Calculated properties

ZnCu2GeS2Te2 in No. 5, biaxially strained by +1.2% in the (001) plane
functional: PBEsol
strain-induced change in total energy: 2.057 meV per atom
average in-plane stress (σxx + σyy)/2 (tensile > 0): 1.232 GPa

W3VMn8 in P3m1, +2.4% biaxial strain in the (0001) plane, other dimensions held
functional: PET-MAD-S 1.6 (machine-learned potential)
strain-induced change in total energy: 23.32 meV per atom
average in-plane stress (σxx + σyy)/2 (tensile > 0): 12.12 GPa

SrCu2GeS4 in P3221, +3% uniaxial strain along [11-20]
functional: r2SCAN
strain-induced change in total energy: 4.567 meV per atom
longitudinal stress in uniaxial tension (+) or compression (−): 2.723 GPa

D023 Pd3Mn, biaxially strained by -2% in the (100) plane
functional: CHGNet 0.3.0 (machine-learned potential)
strain-induced change in total energy: 2.452 meV per atom
average in-plane stress (σxx + σyy)/2 (tensile > 0): -1.264 GPa

tetragonal TiCaO3, applied [100]–[001] shear of +0.75%
functional: rigid-ion Morse (force field)
strain-induced change in total energy: -2.114 meV per atom
τ_shear: 1.181 GPa

TiNbMo5 in Fmm2, -0.5% uniaxial strain along [010]
functional: MACE-MPA-0 (machine-learned potential)
strain-induced change in total energy: 0.266 meV per atom
longitudinal stress in uniaxial tension (+) or compression (−): -1.052 GPa

Hf2SSe3 in P3m1, -3% biaxial strain in the (0001) plane, other dimensions held
functional: r2SCAN+D3(BJ)
remark: doubtful
strain-induced change in total energy: 24.07 meV per atom

SnAuCu in No. 139, biaxially strained by +3% in the (001) plane
functional: HSE12s
remark: doubtful
strain-induced change in total energy: 14.18 meV per atom

V3CrP4 in No. 6, under biaxial strain of +2% in the (001) plane, other dimensions fixed
functional: r2SCAN
remark: doubtful
strain-induced change in total energy: 10.70 meV per atom

L12 FePt3 in Pm-3m, -0.8% biaxial strain in the (001) plane
functional: SevenNet-0 (machine-learned potential)
remark: not the ground state
strain-induced change in total energy: 1.064 meV per atom
average in-plane stress (σxx + σyy)/2 (tensile > 0): -1.490 GPa

SnCr2NiO6 in No. 146, biaxially strained by -1.5% in the (11-20) plane
functional: SevenNet-l3i5 (machine-learned potential)
strain-induced change in total energy: 4.091 meV per atom
average in-plane stress (σxx + σyy)/2 (tensile > 0): -4.061 GPa

InNiPtMg in No. 216, uniaxial strain ε = -1% along [111]
functional: PET-OMAD-S (machine-learned potential)
strain-induced change in total energy: 0.945 meV per atom
longitudinal stress in uniaxial tension (+) or compression (−): -1.993 GPa

ScLu3Ge4 in No. 8, under biaxial strain of +2% in the (010) plane, other dimensions fixed
functional: r2SCAN
remark: doubtful
strain-induced change in total energy: 11.21 meV per atom

Mg3Sr2BaO6 in No. 5, applied [100]–[010] shear of +4.5%
functional: PET-OMat-S+D3(BJ) (machine-learned potential)
strain-induced change in total energy: 3.884 meV per atom
τ_shear: 1.720 GPa

C6HF5O in No. 9, uniaxial strain ε = -1% along [100]
functional: r2SCAN+D3(BJ)-ATM
strain-induced change in total energy: 0.048 meV per atom
longitudinal stress in uniaxial tension (+) or compression (−): -0.113 GPa

InZnCe in No. 194, under biaxial strain of +2.25% in the (11-20) plane, other dimensions fixed
functional: SevenNet-0 (machine-learned potential)
strain-induced change in total energy: 7.448 meV per atom
average in-plane stress (σxx + σyy)/2 (tensile > 0): 2.161 GPa

Ag2GeSiTe4 in Fmm2, -2% uniaxial strain along [001]
functional: PET-OMat-S (machine-learned potential)
strain-induced change in total energy: 0.738 meV per atom
longitudinal stress in uniaxial tension (+) or compression (−): -0.366 GPa

Cd2PbSTe2 in No. 44, biaxially strained by +0.5% in the (001) plane
functional: PBEsol
strain-induced change in total energy: 0.141 meV per atom
average in-plane stress (σxx + σyy)/2 (tensile > 0): 0.140 GPa

Mn5Si3 in No. 193, biaxially strained by +0.5% in the (0001) plane
functional: PET-MAD-S 1.6 (machine-learned potential)
strain-induced change in total energy: 0.884 meV per atom
average in-plane stress (σxx + σyy)/2 (tensile > 0): 2.587 GPa

NiLa4O8 in No. 65, applied [010]–[001] shear of +3%
functional: r2SCAN
strain-induced change in total energy: -2.395 meV per atom
τ_shear: 2.130 GPa

PbSnSe2 in Amm2, +2% uniaxial strain along [010], other dimensions held
functional: LDA
strain-induced change in total energy: 3.077 meV per atom
longitudinal stress in uniaxial tension (+) or compression (−): 1.845 GPa

Ruddlesden-Popper ZrBa2O4 in No. 139, applied [001]–[100] shear of +4.5%
functional: rigid-ion Morse (force field)
strain-induced change in total energy: 3.190 meV per atom
τ_shear: 1.334 GPa

AlAu2Zr in No. 194, under biaxial strain of -2.4% in the (0001) plane, other dimensions fixed
functional: EAM (force field)
strain-induced change in total energy: 15.50 meV per atom
average in-plane stress (σxx + σyy)/2 (tensile > 0): -5.622 GPa

AlCu2Ti in No. 225, biaxially strained by -1.2% in the (111) plane
functional: EAM (force field)
strain-induced change in total energy: 2.258 meV per atom
average in-plane stress (σxx + σyy)/2 (tensile > 0): -2.123 GPa

Mg2PbZnTe4 in Pm, +1.5% uniaxial strain along [100]
functional: PET-MAD-S 1.6 (machine-learned potential)
strain-induced change in total energy: 0.744 meV per atom
longitudinal stress in uniaxial tension (+) or compression (−): 0.470 GPa

Zn4SiGe3O12 in No. 8, biaxially strained by +1% in the (010) plane
functional: r2SCAN
strain-induced change in total energy: 0.572 meV per atom
average in-plane stress (σxx + σyy)/2 (tensile > 0): 1.029 GPa

AlWTiC in No. 187, uniaxial strain ε = +0.5% along [1-100]
functional: PET-MAD-S 1.6 (machine-learned potential)
strain-induced change in total energy: 0.263 meV per atom
longitudinal stress in uniaxial tension (+) or compression (−): 1.315 GPa

WGe2 in No. 139, biaxially strained by +1.2% in the (110) plane
functional: MACE-MPA-0 (machine-learned potential)
strain-induced change in total energy: 5.606 meV per atom
average in-plane stress (σxx + σyy)/2 (tensile > 0): 4.642 GPa

naquite (FeSi), uniaxial strain ε = +3% along [110]
functional: PET-MAD-S 1.6+D3(BJ) (machine-learned potential)
strain-induced change in total energy: 9.541 meV per atom
longitudinal stress in uniaxial tension (+) or compression (−): 9.534 GPa

chalcopyrite SnZnSb2, biaxially strained by -1% in the (110) plane
functional: r2SCAN
strain-induced change in total energy: 1.994 meV per atom
average in-plane stress (σxx + σyy)/2 (tensile > 0): -1.023 GPa

CuAg2PO4 in No. 1, uniaxial strain ε = +0.8% along [001]
functional: SevenNet-l3i5 (machine-learned potential)
strain-induced change in total energy: 0.099 meV per atom
longitudinal stress in uniaxial tension (+) or compression (−): 0.283 GPa

GaAlZn4O7 in No. 194, biaxially strained by -3% in the (0001) plane
functional: PBEsol
strain-induced change in total energy: 21.08 meV per atom
average in-plane stress (σxx + σyy)/2 (tensile > 0): -10.40 GPa